| compound | case | functional | remark | O 1s binding energy (referenced to the vacuum level of the adsorbate-free surface, calibrated to one measured line) [eV] | O 1s chemical shift referenced to the substrate's own O 1s line [eV] |
|---|---|---|---|---|---|
| amorphous Al2O3 with 7.2 OH groups/nm² | O atom (bonded to C and Si, and to Al of the surface) of intact adsorbed Si(OEt)4, θ = 0.45 nm⁻² | PBEsol ΔSCF on r2SCAN+rVV10 geometries | its lab check passed, but had no case like this; one small patch, and a learned potential made the glass; the surface is metastable, as it has a lower form | 538.64 | 2.60 |